Calculated properties

compound & space group & system & method & E$_{vac}$ − E$_{F}$ [eV] \\
\hline
Nb$_{4}$Ru$_{5}$Co & C2/m & (010) surface plane, t$_{film}$ = 8.4 Å & HSE06 & 4.57 \\